DFT results

* La2GdAl3Te6 in P1, No. 1: HSE06 magnetic moment 0.6 μB per atom
* B4NAs2Bi in I-4, No. 82: HSE06 calculated minimum direct energy gap 1.156 eV, hole effective mass (harmonic mean over directions) 0.307 mₑ
* NaAlSe2 in C2/c, No. 15, +0.8% (001) biaxial strain: PET-OMat-S+D3(BJ) (machine-learned potential) (remark: doubtful: it relaxed to a cell whose proportions differ from the given one's by over 8%) energy difference ΔE with respect to the unstrained lattice 0.541 meV atom⁻¹, ⟨σ_∥⟩ (tension positive) 0.460 GPa
* Ra4SO3 in C2/m, No. 12: PBEsol bulk modulus 39 GPa
* Sc4HfTiIr6 in C2/m: PBEsol cell volume per atom 16 Å³ per atom
* Zr4O in Pm-3m, No. 221: r²SCAN+rVV10 cell volume per atom 19 Å³ per atom
* NaCaLaF6 in P3, No. 143: PET-MAD-S 1.6 (machine-learned potential) (remark: without LO-TO splitting) maximum zone-center phonon frequency (no LO-TO splitting) 407 cm-1
* ZrTaSnS6 in P3m1, No. 156, external pressure of 1 GPa: HSE06+D3(BJ) cell volume per atom 20 Å³ per atom
* NiAgTe in P4/nmm, No. 129: PBEsol ΔE_f 0.0 eV/atom
* YZn2AlSi in Imm2, No. 44: optB86b-vdW ΔE_f -0.4 eV/atom
* K2Au2SeS3 in Amm2: PBEsol hole effective mass (harmonic mean over directions) 1.945 mₑ, G_VRH 12.33 GPa, VRH Young's modulus 31.97 GPa, highest zone-center phonon frequency of the computed cell 322.7 cm-1, energy of mixing ΔE_mix (reference states: KAuSe2 and KAuS2, both in space group P4/mbm) 3.619 meV atom⁻¹, Hill-averaged Poisson ratio 0.296
* CdZn4S3Te2 in R3m, at 4 GPa: PBEsol (remark: without LO-TO splitting) maximum zone-center phonon frequency (no LO-TO splitting) 355 cm-1
* Au4Al3 in I4/mmm: EAM (force field) (remark: doubtful: it relaxed to a cell whose proportions differ from the given one's by over 8%) cell volume per atom 17 Å³ per atom
* Sr2MnI6 in P-31m, No. 162: rVV10 (remark: without LO-TO splitting) maximum zone-center phonon frequency (no LO-TO splitting) 145 cm-1
* K2O in P4_2/mnm, No. 136: LDA ΔE_f -1.2 eV/atom; vs experiment: K2O (anti-fluorite, Fm-3m): formation enthalpy -86.4 kcal/mol, or -1.25 eV/atom (298 K)
* InAl2B2As5 in Imm2, No. 44: PET-MAD-S 1.6 (machine-learned potential) cell volume per atom 20 Å³ per atom